Computed values

Calculations on the recoil ejection of Hf from the surface of initially bare monoclinic HfO2(-111), then modified (O replaced by 2 Cl: 3.1 per nm²) (kick along the outward normal to the Hf atom, which has 4 Hf-O and 2 Hf-Cl bonds to the surface and lies 2.33 Å below the highest atom, 1.31 nm² cell at 0 K) with HSE06 on r2SCAN geometries (remark: not checked against measurements) yield a rigid dissociation energy for loss of neutral Hf (no atoms relaxed) of 23.50 eV.
With RPBE on r2SCAN geometries, we obtain for the recoil ejection of SiH3 from the surface of Si(100)-(2×1), with one H on each dimer atom, then modified (added HCl: 5.1 per nm²) (kick along the outward normal to the group SiH3 as a whole, which has 1 Si-Si bond to the surface and whose Si lies 2.39 Å below the highest atom, 1.18 nm² cell at 0 K) (remark: the same calculation in r2SCAN missed its lab check on differences between elements' cohesive energies) a frozen-fragment dissociation energy for loss of neutral SiH₃ of 2.27 eV.
With RPBE on r2SCAN geometries, we obtain for the recoil ejection of AlF3 from the surface of fluorinated α-Al₂O₃(0001) with 15.3 bridging F per nm² (AlF₃ kicked as a unit along the outward surface normal, shared ligands included, bound by 3 Al-O and 3 F-Al bonds, Al 0.84 Å below the topmost atom, 1.37 nm² supercell, T = 0 K) (remark: not checked against measurements) a frozen-fragment dissociation energy for loss of neutral AlF₃ of 6.57 eV.
With RPBE on r2SCAN geometries, we obtain for the recoil ejection of Si from the surface of reconstructed OH-terminated a-SiO₂ surface (kick along the outward normal to the Si atom and not to its ligands, which has 4 Si-O bonds to the surface or its ligands and lies 2.57 Å below the highest atom, 1.45 nm² cell at 0 K) (remark: not checked against measurements; a learned potential made the glass) a rigid dissociation energy for loss of neutral Si (no atoms relaxed) of 19.51 eV.